Relaxed structures from a DFT study of pyridine adsorbed on bare amorphous Al2O3

They can include metastable forms and reference structures, such as a clean host or a free molecule. Learned potentials proposed many of the starting structures, and made any amorphous part.

A slab (Al36C5H11NO57), relaxed in r2SCAN+rVV10 with the first 52 atoms held:
110
Lattice="10.3634 0 0 -0.0736 10.699 0 0 0 31" pbc="T T F"
H 0.559 4.656 5
H 9.607 0.713 5.199
H 5.632 10.403 5.731
O 0.467 5.129 5.829
O 9.748 10.666 5.761
H 9.216 6.821 6.071
O 5.081 10.394 6.52
H 5.85 3.325 6.611
H 1.074 0.032 6.696
O 8.667 6.339 6.703
O 9.895 2.857 6.856
O 7.309 9.059 6.923
O 7.394 1.112 7.008
O 5.21 2.731 7.013
O 2.407 3.369 7.13
Al 9.449 4.684 7.081
Al 1.776 5.05 7.104
O 2.843 6.349 7.106
Al 8.641 10.293 7.097
O 1.708 0.529 7.281
Al 1.059 2.227 7.485
Al 5.694 1.061 7.626
O 7.882 4.029 7.639
O 9.609 8.793 7.656
Al 8.473 2.212 7.85
Al 5.698 9.097 7.78
Al 8.071 7.673 7.858
O 3.776 9.044 8.201
Al 3.864 3.176 8.336
O 0.419 4.942 8.326
O 9.387 0.712 8.424
Al 3.141 7.388 8.432
O 4.031 1.361 8.509
O 6.329 7.542 8.528
Al 2.936 10.63 8.5
O 5.972 10.427 8.972
Al 6.879 4.149 9.114
O 0.801 2.328 9.245
O 5.134 4.168 9.174
Al 10.305 8.272 9.16
O 1.593 7.613 9.329
O 9.011 7.104 9.36
O 7.605 2.534 9.503
O 2.728 4.054 9.619
Al 0.226 0.58 9.739
O 4.096 6.629 9.674
Al 0.954 4.024 9.782
O 1.936 10.629 9.955
O 7.274 5.504 10.122
Al 5.875 6.843 10.183
O 9.971 9.604 10.252
Al 4.009 4.947 10.604
Al 5.89 10.084 10.681
Al 8.881 6.11 10.8
Al 8.11 1.802 10.986
O 10.092 4.654 11.046
Al 1.909 7.189 11.053
O 6.297 8.385 11.121
O 9.815 1.395 11.183
O 7.334 0.287 11.354
O 0.183 7.319 11.541
O 2.466 5.609 11.629
O 4.415 10.555 11.572
O 4.528 3.47 11.726
O 5.194 5.961 11.659
Al 2.535 10.383 11.686
Al 10.149 8.996 11.89
O 2.634 8.51 11.951
O 2.276 1.439 12.309
O 8.123 6.552 12.334
O 7.502 2.639 12.462
O 0.843 10.207 12.548
Al 0.45 1.216 12.7
Al 7.146 8.103 12.687
Al 10.22 4.47 12.839
O 8.66 9.044 12.786
Al 3.448 2.587 12.861
Al 5.883 3.252 12.872
Al 7.876 10.584 12.996
O 0.151 2.837 13.343
Al 4.92 0.014 13.351
Al 2.482 5.398 13.407
Al 5.149 6.132 13.383
O 4.966 1.802 13.563
O 6.395 9.923 13.579
O 9.103 0.907 13.756
O 8.746 4.423 13.79
O 0.785 5.617 13.777
Al 2.743 8.39 13.78
Al 8.742 2.65 13.877
O 2.96 3.858 13.893
O 6.124 4.696 13.886
O 3.551 6.715 13.934
Al 7.705 5.854 13.974
O 6.382 7.197 13.975
O 3.539 9.881 14.065
Al 0.011 7.002 14.539
O 1.221 8.156 14.579
O 8.82 6.696 15.088
H 7.192 0.642 15.416
N 7.863 2.588 15.67
C 7.148 1.515 16.052
H 8.462 4.519 16.133
C 7.861 3.678 16.463
C 6.376 1.509 17.198
H 5.796 0.628 17.437
C 7.13 3.733 17.633
C 6.359 2.639 18
H 7.16 4.635 18.229
H 5.755 2.667 18.899

A slab (Al36C5H11NO57), relaxed in r2SCAN+rVV10 with the first 52 atoms held:
110
Lattice="10.3634 0 0 -0.0736 10.699 0 0 0 31" pbc="T T F"
H 0.559 4.656 5
H 9.607 0.713 5.199
H 5.632 10.403 5.731
O 0.467 5.129 5.829
O 9.748 10.666 5.761
H 9.216 6.821 6.071
O 5.081 10.394 6.52
H 5.85 3.325 6.611
H 1.074 0.032 6.696
O 8.667 6.339 6.703
O 9.895 2.857 6.856
O 7.309 9.059 6.923
O 7.394 1.112 7.008
O 5.21 2.731 7.013
O 2.407 3.369 7.13
Al 9.449 4.684 7.081
Al 1.776 5.05 7.104
O 2.843 6.349 7.106
Al 8.641 10.293 7.097
O 1.708 0.529 7.281
Al 1.059 2.227 7.485
Al 5.694 1.061 7.626
O 7.882 4.029 7.639
O 9.609 8.793 7.656
Al 8.473 2.212 7.85
Al 5.698 9.097 7.78
Al 8.071 7.673 7.858
O 3.776 9.044 8.201
Al 3.864 3.176 8.336
O 0.419 4.942 8.326
O 9.387 0.712 8.424
Al 3.141 7.388 8.432
O 4.031 1.361 8.509
O 6.329 7.542 8.528
Al 2.936 10.63 8.5
O 5.972 10.427 8.972
Al 6.879 4.149 9.114
O 0.801 2.328 9.245
O 5.134 4.168 9.174
Al 10.305 8.272 9.16
O 1.593 7.613 9.329
O 9.011 7.104 9.36
O 7.605 2.534 9.503
O 2.728 4.054 9.619
Al 0.226 0.58 9.739
O 4.096 6.629 9.674
Al 0.954 4.024 9.782
O 1.936 10.629 9.955
O 7.274 5.504 10.122
Al 5.875 6.843 10.183
O 9.971 9.604 10.252
Al 4.009 4.947 10.604
Al 5.886 10.108 10.68
Al 8.946 6.035 10.779
Al 8.093 1.829 10.993
O 10.15 4.618 10.998
Al 1.829 7.173 11.054
O 6.291 8.394 11.149
O 9.776 1.368 11.178
O 7.246 0.371 11.476
O 0.104 7.343 11.494
O 2.464 5.628 11.622
O 5.21 5.949 11.648
O 4.394 10.532 11.552
O 4.567 3.484 11.71
Al 2.521 10.354 11.687
O 2.538 8.514 11.941
Al 10.091 9.018 11.929
O 2.346 1.486 12.225
O 7.577 2.803 12.408
Al 0.595 1.375 12.521
O 8.521 5.816 12.498
O 0.768 10.313 12.553
Al 3.494 2.629 12.837
Al 6.91 8.341 12.826
O 8.542 9.062 12.777
Al 5.92 3.275 12.855
Al 9.898 4.655 12.884
Al 7.791 10.63 13.137
O 0.001 2.884 13.187
Al 4.848 0.038 13.331
Al 2.391 5.379 13.389
Al 5.132 6.058 13.369
O 4.999 1.804 13.521
O 6.277 9.862 13.596
O 0.713 5.589 13.8
Al 2.685 8.366 13.759
Al 8.724 2.635 13.85
O 2.952 3.859 13.875
O 6.086 4.654 13.934
O 3.534 6.697 13.908
O 6.452 7.085 13.869
O 3.437 9.907 13.979
O 8.669 0.977 14.184
Al 7.747 5.752 14.15
O 8.697 4.227 14.443
O 1.194 8.14 14.569
Al 0.114 6.868 14.927
O 8.796 6.781 15.112
H 9.858 4.572 16.446
N 0.861 6.099 16.597
H 2.285 7.56 16.828
C 0.344 4.933 17.017
C 1.921 6.622 17.229
C 0.884 4.245 18.087
C 2.506 5.993 18.313
H 0.453 3.3 18.388
C 1.983 4.782 18.745
H 3.362 6.445 18.795
H 2.431 4.26 19.581

A slab (Al36C5H11NO57), relaxed in r2SCAN+rVV10 with the first 52 atoms held:
110
Lattice="10.3634 0 0 -0.0736 10.699 0 0 0 31" pbc="T T F"
H 0.559 4.656 5
H 9.607 0.713 5.199
H 5.632 10.403 5.731
O 0.467 5.129 5.829
O 9.748 10.666 5.761
H 9.216 6.821 6.071
O 5.081 10.394 6.52
H 5.85 3.325 6.611
H 1.074 0.032 6.696
O 8.667 6.339 6.703
O 9.895 2.857 6.856
O 7.309 9.059 6.923
O 7.394 1.112 7.008
O 5.21 2.731 7.013
O 2.407 3.369 7.13
Al 9.449 4.684 7.081
Al 1.776 5.05 7.104
O 2.843 6.349 7.106
Al 8.641 10.293 7.097
O 1.708 0.529 7.281
Al 1.059 2.227 7.485
Al 5.694 1.061 7.626
O 7.882 4.029 7.639
O 9.609 8.793 7.656
Al 8.473 2.212 7.85
Al 5.698 9.097 7.78
Al 8.071 7.673 7.858
O 3.776 9.044 8.201
Al 3.864 3.176 8.336
O 0.419 4.942 8.326
O 9.387 0.712 8.424
Al 3.141 7.388 8.432
O 4.031 1.361 8.509
O 6.329 7.542 8.528
Al 2.936 10.63 8.5
O 5.972 10.427 8.972
Al 6.879 4.149 9.114
O 0.801 2.328 9.245
O 5.134 4.168 9.174
Al 10.305 8.272 9.16
O 1.593 7.613 9.329
O 9.011 7.104 9.36
O 7.605 2.534 9.503
O 2.728 4.054 9.619
Al 0.226 0.58 9.739
O 4.096 6.629 9.674
Al 0.954 4.024 9.782
O 1.936 10.629 9.955
O 7.274 5.504 10.122
Al 5.875 6.843 10.183
O 9.971 9.604 10.252
Al 4.009 4.947 10.604
Al 5.887 10.109 10.68
Al 8.947 6.035 10.779
Al 8.094 1.83 10.994
O 10.15 4.618 10.998
Al 1.831 7.174 11.053
O 6.292 8.394 11.149
O 9.776 1.369 11.178
O 7.247 0.371 11.475
O 0.105 7.344 11.494
O 2.464 5.628 11.622
O 5.21 5.95 11.648
O 4.395 10.534 11.553
O 4.569 3.485 11.71
Al 2.522 10.356 11.685
O 2.542 8.515 11.937
Al 10.094 9.018 11.93
O 2.347 1.487 12.224
O 7.578 2.803 12.409
Al 0.596 1.376 12.52
O 8.522 5.817 12.499
O 0.77 10.315 12.551
Al 3.496 2.63 12.838
Al 6.911 8.342 12.826
O 8.544 9.062 12.777
Al 5.921 3.275 12.856
Al 9.899 4.655 12.885
Al 7.793 10.63 13.136
O 0.002 2.885 13.188
Al 4.849 0.039 13.331
Al 2.391 5.38 13.39
Al 5.132 6.059 13.37
O 5 1.805 13.522
O 6.279 9.863 13.596
O 0.714 5.588 13.804
Al 2.686 8.367 13.754
Al 8.725 2.635 13.852
O 2.954 3.86 13.876
O 6.086 4.654 13.934
O 3.534 6.698 13.908
O 6.453 7.085 13.869
O 3.44 9.906 13.982
O 8.671 0.977 14.183
Al 7.748 5.752 14.151
O 8.698 4.227 14.444
O 1.187 8.148 14.55
Al 0.113 6.874 14.92
O 8.797 6.783 15.112
H 9.929 4.564 16.463
N 0.879 6.139 16.597
H 2.249 7.652 16.813
C 0.402 4.961 17.03
C 1.918 6.706 17.225
C 0.963 4.306 18.11
C 2.523 6.112 18.317
H 0.564 3.351 18.423
C 2.041 4.889 18.763
H 3.364 6.596 18.795
H 2.505 4.392 19.607

A slab (Al36C5H11NO57), relaxed in r2SCAN+rVV10 with the first 52 atoms held:
110
Lattice="10.3634 0 0 -0.0736 10.699 0 0 0 31" pbc="T T F"
H 0.559 4.656 5
H 9.607 0.713 5.199
H 5.632 10.403 5.731
O 0.467 5.129 5.829
O 9.748 10.666 5.761
H 9.216 6.821 6.071
O 5.081 10.394 6.52
H 5.85 3.325 6.611
H 1.074 0.032 6.696
O 8.667 6.339 6.703
O 9.895 2.857 6.856
O 7.309 9.059 6.923
O 7.394 1.112 7.008
O 5.21 2.731 7.013
O 2.407 3.369 7.13
Al 9.449 4.684 7.081
Al 1.776 5.05 7.104
O 2.843 6.349 7.106
Al 8.641 10.293 7.097
O 1.708 0.529 7.281
Al 1.059 2.227 7.485
Al 5.694 1.061 7.626
O 7.882 4.029 7.639
O 9.609 8.793 7.656
Al 8.473 2.212 7.85
Al 5.698 9.097 7.78
Al 8.071 7.673 7.858
O 3.776 9.044 8.201
Al 3.864 3.176 8.336
O 0.419 4.942 8.326
O 9.387 0.712 8.424
Al 3.141 7.388 8.432
O 4.031 1.361 8.509
O 6.329 7.542 8.528
Al 2.936 10.63 8.5
O 5.972 10.427 8.972
Al 6.879 4.149 9.114
O 0.801 2.328 9.245
O 5.134 4.168 9.174
Al 10.305 8.272 9.16
O 1.593 7.613 9.329
O 9.011 7.104 9.36
O 7.605 2.534 9.503
O 2.728 4.054 9.619
Al 0.226 0.58 9.739
O 4.096 6.629 9.674
Al 0.954 4.024 9.782
O 1.936 10.629 9.955
O 7.274 5.504 10.122
Al 5.875 6.843 10.183
O 9.971 9.604 10.252
Al 4.009 4.947 10.604
Al 5.885 10.108 10.68
Al 8.946 6.035 10.779
Al 8.093 1.828 10.993
O 10.149 4.618 10.997
Al 1.829 7.173 11.055
O 6.291 8.394 11.149
O 9.776 1.367 11.179
O 7.245 0.37 11.475
O 0.103 7.343 11.494
O 2.464 5.628 11.621
O 5.211 5.949 11.648
O 4.393 10.53 11.552
O 4.566 3.484 11.71
Al 2.52 10.352 11.688
O 2.536 8.512 11.944
Al 10.09 9.018 11.928
O 2.345 1.484 12.226
O 7.576 2.802 12.407
Al 0.594 1.374 12.521
O 8.52 5.816 12.498
O 0.767 10.312 12.555
Al 3.493 2.628 12.837
Al 6.909 8.341 12.826
O 8.542 9.062 12.777
Al 5.92 3.274 12.855
Al 9.898 4.655 12.882
Al 7.79 10.629 13.137
O 0 2.884 13.187
Al 4.847 0.038 13.331
Al 2.391 5.378 13.389
Al 5.133 6.057 13.37
O 4.998 1.804 13.52
O 6.277 9.861 13.596
Al 8.723 2.634 13.848
O 0.713 5.59 13.797
Al 2.685 8.364 13.764
O 2.95 3.857 13.875
O 6.086 4.653 13.934
O 3.535 6.695 13.908
O 6.453 7.085 13.87
O 3.436 9.906 13.979
O 8.669 0.977 14.183
Al 7.748 5.752 14.15
O 8.696 4.226 14.441
O 1.2 8.135 14.583
Al 0.118 6.863 14.933
O 8.799 6.779 15.114
H 9.857 4.544 16.407
N 0.868 6.063 16.59
H 2.303 7.508 16.847
C 0.351 4.886 16.98
C 1.938 6.56 17.225
C 0.9 4.163 18.022
H 0.468 3.21 18.298
C 2.533 5.895 18.281
C 2.01 4.674 18.682
H 3.399 6.325 18.766
H 2.465 4.122 19.495

A slab (Al36H6O57), relaxed in r2SCAN+rVV10 with the first 52 atoms held:
99
Lattice="10.3634 0 0 -0.0736 10.699 0 0 0 27" pbc="T T F"
H 0.559 4.656 5
H 9.607 0.713 5.199
H 5.632 10.403 5.731
O 0.467 5.129 5.829
O 9.748 10.666 5.761
H 9.216 6.821 6.071
O 5.081 10.394 6.52
H 5.85 3.325 6.611
H 1.074 0.032 6.696
O 8.667 6.339 6.703
O 9.895 2.857 6.856
O 7.309 9.059 6.923
O 7.394 1.112 7.008
O 5.21 2.731 7.013
O 2.407 3.369 7.13
Al 9.449 4.684 7.081
Al 1.776 5.05 7.104
O 2.843 6.349 7.106
Al 8.641 10.293 7.097
O 1.708 0.529 7.281
Al 1.059 2.227 7.485
Al 5.694 1.061 7.626
O 7.882 4.029 7.639
O 9.609 8.793 7.656
Al 8.473 2.212 7.85
Al 5.698 9.097 7.78
Al 8.071 7.673 7.858
O 3.776 9.044 8.201
Al 3.864 3.176 8.336
O 0.419 4.942 8.326
O 9.387 0.712 8.424
Al 3.141 7.388 8.432
O 4.031 1.361 8.509
O 6.329 7.542 8.528
Al 2.936 10.63 8.5
O 5.972 10.427 8.972
Al 6.879 4.149 9.114
O 0.801 2.328 9.245
O 5.134 4.168 9.174
Al 10.305 8.272 9.16
O 1.593 7.613 9.329
O 9.011 7.104 9.36
O 7.605 2.534 9.503
O 2.728 4.054 9.619
Al 0.226 0.58 9.739
O 4.096 6.629 9.674
Al 0.954 4.024 9.782
O 1.936 10.629 9.955
O 7.274 5.504 10.122
Al 5.875 6.843 10.183
O 9.971 9.604 10.252
Al 4.009 4.947 10.604
Al 5.933 10.062 10.684
Al 8.875 6.125 10.822
Al 8.096 1.778 10.965
Al 1.861 7.18 11.049
O 10.097 4.653 11.085
O 6.363 8.364 11.109
O 9.803 1.38 11.189
O 7.292 0.325 11.467
O 0.147 7.356 11.546
O 4.433 10.53 11.505
O 2.447 5.613 11.619
O 4.557 3.5 11.693
O 5.189 5.973 11.664
Al 2.59 10.342 11.694
O 2.6 8.494 11.924
Al 10.12 9.047 11.92
O 2.377 1.49 12.165
O 7.555 2.808 12.31
O 8.149 6.519 12.389
Al 0.658 1.318 12.502
O 0.833 10.288 12.545
Al 7.146 8.105 12.731
Al 3.515 2.609 12.822
Al 5.923 3.286 12.806
Al 10.186 4.475 12.895
O 8.645 9.122 12.854
Al 7.738 10.591 13.182
Al 4.905 0.012 13.288
O 0.071 2.758 13.282
Al 2.473 5.405 13.394
Al 5.16 6.122 13.391
O 5.029 1.8 13.473
O 6.269 9.758 13.523
Al 8.682 2.659 13.738
Al 2.731 8.395 13.746
O 2.915 3.838 13.835
O 0.778 5.611 13.8
O 6.13 4.676 13.877
O 3.55 6.723 13.914
O 3.396 9.985 13.868
O 8.756 4.376 13.973
O 6.389 7.164 14.007
Al 7.71 5.847 14.063
O 8.48 1.058 14.21
O 1.22 8.172 14.541
Al 0.024 7.007 14.592
O 8.824 6.748 15.097
